| formula | case | functional | remark | quadrupole coupling C_Q of ¹⁷O [MHz] | field-gradient asymmetry η |
|---|---|---|---|---|---|
| InGaZnO4 (amorphous) | O atom (bonded to 1 In and 3 Ga; 3.15 Å from the defect) at an O vacancy holding one H (charge +1; as H on metal; the missing O was bonded to 2 In, 1 Ga and 1 Zn; nearest metals In at 2.0 Å, Zn at 2.1 Å, Ga at 2.2 Å, In at 2.8 Å and Zn at 3.2 Å) | DFT-r2SCAN | such values missed their lab check; a learned potential made the glass | -2.78 | 0.81 |